formula & space group & functional & result \\
\hline
K2GaSbBr6 & R3 & r2SCAN+rVV10 & electron effective mass for density of states calculations 1.1 mₑ; Nc at 300 K 2.9e+19 cm⁻³; energy distance from the lowest conduction band to the next 0.00 eV; hole effective mass 0.17 mₑ; m*_DOS,h 0.16 mₑ; effective DOS Nv (T = 300 K) 1.6e+18 cm⁻³ \\
rubidium lead plutonium sulfide Rb3Pb2PuS6 & C2/m & r2SCAN+rVV10 & electron effective mass for density of states calculations 17 mₑ; Nc at 300 K 1.7e+21 cm⁻³; CB1–CB2 separation within the CBM spin channel 0.09 eV; hole effective mass 1.2 mₑ; m*_DOS,h 2.6 mₑ; effective DOS Nv (T = 300 K) 1.1e+20 cm⁻³ \\
Nb3TeI4Cl3 & P3m1 & r2SCAN+rVV10 & electron effective mass for density of states calculations 5.8 mₑ; Nc at 300 K 3.5e+20 cm⁻³; energy distance from the lowest conduction band to the next 0.63 eV; hole effective mass 9.4 mₑ; m*_DOS,h 16 mₑ; effective DOS Nv (T = 300 K) 1.6e+21 cm⁻³ \\
CsYbCoO3 & Cmcm & r2SCAN+U & electron effective mass for density of states calculations 23 mₑ; Nc at 300 K 2.9e+21 cm⁻³; CB1–CB2 separation within the CBM spin channel 0.00 eV; hole effective mass 2.6 mₑ; m*_DOS,h 4.3 mₑ; effective DOS Nv (T = 300 K) 2.3e+20 cm⁻³ \\
KRh(SeO4)2 & R-3 & r2SCAN meta-GGA & electron effective mass for density of states calculations 12 mₑ; Nc at 300 K 9.8e+20 cm⁻³; energy distance from the lowest conduction band to the next 0.07 eV; hole effective mass 25 mₑ; m*_DOS,h 31 mₑ; effective DOS Nv (T = 300 K) 4.4e+21 cm⁻³ \\
Rb2OsCl5F & I4mm & r2SCAN+rVV10 & electron effective mass for density of states calculations 16 mₑ; Nc at 300 K 1.6e+21 cm⁻³; CB1–CB2 separation within the CBM spin channel 0.00 eV; hole effective mass 2.4 mₑ; m*_DOS,h 3.7 mₑ; effective DOS Nv (T = 300 K) 1.8e+20 cm⁻³ \\
potassium sodium oxide K5NaO3 & C2/m & r2SCAN meta-GGA & electron effective mass for density of states calculations 0.42 mₑ; Nc at 300 K 6.9e+18 cm⁻³; energy distance from the lowest conduction band to the next 1.91 eV; hole effective mass 8.0 mₑ; m*_DOS,h 15 mₑ; effective DOS Nv (T = 300 K) 1.4e+21 cm⁻³ \\
lithium neodymium selenide LiNd5Se8 & I-4 & r2SCAN+rVV10 & electron effective mass for density of states calculations 0.57 mₑ; Nc at 300 K 1.1e+19 cm⁻³; energy distance from the lowest conduction band to the next 0.13 eV; hole effective mass 0.89 mₑ; m*_DOS,h 3.0 mₑ; effective DOS Nv (T = 300 K) 1.3e+20 cm⁻³ \\
cesium potassium lutetium arsenide Cs2KLuAs2 & Ibam & r2SCAN+rVV10 & electron effective mass for density of states calculations 0.33 mₑ; Nc at 300 K 4.7e+18 cm⁻³; energy distance from the lowest conduction band to the next 0.02 eV; hole effective mass 1.1 mₑ; m*_DOS,h 2.5 mₑ; effective DOS Nv (T = 300 K) 1e+20 cm⁻³ \\
copper osmium fluoride CuOs2F12 & P-1 & r2SCAN+rVV10 & electron effective mass for density of states calculations 25 mₑ; Nc at 300 K 3.2e+21 cm⁻³; CB1–CB2 separation within the CBM spin channel 0.89 eV; hole effective mass 15 mₑ; mh* (∥ layers) 17 mₑ; m*_DOS,h 13 mₑ \\
C15H6BrF4N & P-1 & r2SCAN+rVV10 & electron effective mass for density of states calculations 5.6 mₑ; Nc at 300 K 3.3e+20 cm⁻³; energy distance from the lowest conduction band to the next 0.18 eV; hole effective mass 3.2 mₑ; m*_DOS,h 6.0 mₑ; effective DOS Nv (T = 300 K) 3.7e+20 cm⁻³ \\
antarcticite (CaCl2·6H2O) & - & r2SCAN+rVV10 & electron effective mass for density of states calculations 0.46 mₑ; Nc at 300 K 7.9e+18 cm⁻³; energy distance from the lowest conduction band to the next 1.97 eV; hole effective mass 2.4 mₑ; m*_DOS,h 5.2 mₑ; effective DOS Nv (T = 300 K) 2.9e+20 cm⁻³ \\
rubidium zinc cobalt oxide Rb6ZnCoO5 & Cm & r2SCAN+U & electron effective mass for density of states calculations 0.27 mₑ; Nc at 300 K 3.6e+18 cm⁻³; CB1–CB2 separation within the CBM spin channel 1.72 eV; opposite-spin CB edge relative to the overall CB minimum 0.21 eV; m*_DOS,h 13 mₑ; effective DOS Nv (T = 300 K) 1.2e+21 cm⁻³ \\
K6CuSi2O8 & P-1 & r2SCAN meta-GGA & electron effective mass for density of states calculations 21 mₑ; Nc at 300 K 2.3e+21 cm⁻³; CB1–CB2 separation within the CBM spin channel 1.31 eV; m*_DOS,h 22 mₑ; effective DOS Nv (T = 300 K) 2.6e+21 cm⁻³; spacing between the uppermost valence band and the next one of like spin 0.75 eV \\
beryllium cobalt iodide BeCoI4 & I-4 & r2SCAN+U+rVV10 & electron effective mass for density of states calculations 8.4 mₑ; Nc at 300 K 6.1e+20 cm⁻³; CB1–CB2 separation within the CBM spin channel 0.02 eV; hole effective mass 2.6 mₑ; m*_DOS,h 4.1 mₑ; effective DOS Nv (T = 300 K) 2.1e+20 cm⁻³ \\
cesium calcium neptunium oxide Cs4CaNp3O12 & Im-3m & r2SCAN meta-GGA & electron effective mass for density of states calculations 6.4 mₑ; Nc at 300 K 4e+20 cm⁻³; CB1–CB2 separation within the CBM spin channel 0.00 eV; m*_DOS,h 44 mₑ; effective DOS Nv (T = 300 K) 7.3e+21 cm⁻³; spacing between the uppermost valence band and the next one of like spin 0.00 eV \\
thallium copper sulfide Tl2Cu2S3 & Pnma & r2SCAN meta-GGA & electron effective mass for density of states calculations 0.84 mₑ; Nc at 300 K 1.9e+19 cm⁻³; energy distance from the lowest conduction band to the next 0.00 eV; hole effective mass 1.5 mₑ; m*_DOS,h 5.1 mₑ; effective DOS Nv (T = 300 K) 2.9e+20 cm⁻³ \\
BaHf4(PO4)6 & R-3 & r2SCAN meta-GGA & electron effective mass for density of states calculations 3.1 mₑ; Nc at 300 K 1.4e+20 cm⁻³; energy distance from the lowest conduction band to the next 0.14 eV; hole effective mass 21 mₑ; m*_DOS,h 20 mₑ; effective DOS Nv (T = 300 K) 2.2e+21 cm⁻³ \\
barium ruthenium oxide Ba5Ru3O12 & Pnma & r2SCAN meta-GGA & electron effective mass for density of states calculations 13 mₑ; Nc at 300 K 1.1e+21 cm⁻³; CB1–CB2 separation within the CBM spin channel 0.00 eV; hole effective mass 11 mₑ; m*_DOS,h 8.3 mₑ; effective DOS Nv (T = 300 K) 5.9e+20 cm⁻³ \\
LiCoP3O9 & P212121 & r2SCAN+U & electron effective mass for density of states calculations 17 mₑ; Nc at 300 K 1.8e+21 cm⁻³; CB1–CB2 separation within the CBM spin channel 0.00 eV; opposite-spin CB edge relative to the overall CB minimum 1.43 eV; hole effective mass 7.0 mₑ; m*_DOS,h 3.5 mₑ \\
RbCoNpS3 & P21/m & r2SCAN+rVV10 & electron effective mass for density of states calculations 4.5 mₑ; Nc at 300 K 2.4e+20 cm⁻³; CB1–CB2 separation within the CBM spin channel 0.31 eV; hole effective mass 5.4 mₑ; m*_DOS,h 5.1 mₑ; effective DOS Nv (T = 300 K) 2.9e+20 cm⁻³ \\
K2PdF5 & P4/mmm & r2SCAN meta-GGA & electron effective mass for density of states calculations 9.5 mₑ; Nc at 300 K 7.4e+20 cm⁻³; CB1–CB2 separation within the CBM spin channel 0.00 eV; hole effective mass 0.49 mₑ; m*_DOS,h 4.4 mₑ; effective DOS Nv (T = 300 K) 2.3e+20 cm⁻³ \\
Cs2Ce2TeS3 & P3m1 & r2SCAN+rVV10 & electron effective mass for density of states calculations 1.7 mₑ; Nc at 300 K 5.6e+19 cm⁻³; CB1–CB2 separation within the CBM spin channel 0.03 eV; opposite-spin CB edge relative to the overall CB minimum 0.14 eV; hole effective mass 40 mₑ; m*_DOS,h 13 mₑ \\
RaCmF5 & C2/c & r2SCAN meta-GGA & electron effective mass for density of states calculations 45 mₑ; Nc at 300 K 7.6e+21 cm⁻³; CB1–CB2 separation within the CBM spin channel 0.00 eV; m*_DOS,h 30 mₑ; effective DOS Nv (T = 300 K) 4.2e+21 cm⁻³; spacing between the uppermost valence band and the next one of like spin 0.00 eV \\
C14H8Cl2 & P-1 & r2SCAN+rVV10 & electron effective mass for density of states calculations 2.4 mₑ; Nc at 300 K 9.5e+19 cm⁻³; energy distance from the lowest conduction band to the next 0.05 eV; hole effective mass 3.9 mₑ; m*_DOS,h 3.2 mₑ; effective DOS Nv (T = 300 K) 1.5e+20 cm⁻³ \\
rubidium potassium cadmium phosphide RbKCd2P2 & P-3m1 & r2SCAN+rVV10 & electron effective mass for density of states calculations 0.11 mₑ; Nc at 300 K 9.4e+17 cm⁻³; energy distance from the lowest conduction band to the next 0.54 eV; hole effective mass 0.41 mₑ; m*_DOS,h 1.1 mₑ; effective DOS Nv (T = 300 K) 2.7e+19 cm⁻³ \\
rubidium sodium lithium phosphide RbNaLiP & R3m & r2SCAN+rVV10 & electron effective mass for density of states calculations 0.17 mₑ; Nc at 300 K 1.8e+18 cm⁻³; energy distance from the lowest conduction band to the next 4.13 eV; hole effective mass 1.2 mₑ; m*_DOS,h 3.5 mₑ; effective DOS Nv (T = 300 K) 1.6e+20 cm⁻³ \\
yttrium tungsten oxide Y2WO6 & P2_12_12_1 & r2SCAN meta-GGA & electron effective mass for density of states calculations 11 mₑ; Nc at 300 K 9.1e+20 cm⁻³; energy distance from the lowest conduction band to the next 0.00 eV; hole effective mass 15 mₑ; m*_DOS,h 19 mₑ; effective DOS Nv (T = 300 K) 2.1e+21 cm⁻³ \\
cobalt chromium selenide CoCr2Se4 & Fd-3m & r2SCAN meta-GGA & electron effective mass for density of states calculations 5.1 mₑ; Nc at 300 K 2.9e+20 cm⁻³; CB1–CB2 separation within the CBM spin channel 0.00 eV; opposite-spin CB edge relative to the overall CB minimum 0.60 eV; hole effective mass 0.55 mₑ; m*_DOS,h 0.86 mₑ \\
protactinium zirconium nitride PaZrN3 & C2/m & r2SCAN meta-GGA & electron effective mass for density of states calculations 1.1 mₑ; Nc at 300 K 2.9e+19 cm⁻³; energy distance from the lowest conduction band to the next 0.46 eV; hole effective mass 1.8 mₑ; m*_DOS,h 4.9 mₑ; effective DOS Nv (T = 300 K) 2.7e+20 cm⁻³ \\
NaPuVBr6 & P-31c & r2SCAN+U+rVV10 & electron effective mass for density of states calculations 22 mₑ; Nc at 300 K 2.6e+21 cm⁻³; CB1–CB2 separation within the CBM spin channel 0.00 eV; opposite-spin CB edge relative to the overall CB minimum 1.66 eV; m*_DOS,h 24 mₑ; effective DOS Nv (T = 300 K) 3e+21 cm⁻³ \\
silver mercury vanadium oxide AgHgVO4 & C2 & r2SCAN meta-GGA & electron effective mass for density of states calculations 1.5 mₑ; Nc at 300 K 4.7e+19 cm⁻³; energy distance from the lowest conduction band to the next 0.93 eV; hole effective mass 2.3 mₑ; m*_DOS,h 5.0 mₑ; effective DOS Nv (T = 300 K) 2.8e+20 cm⁻³ \\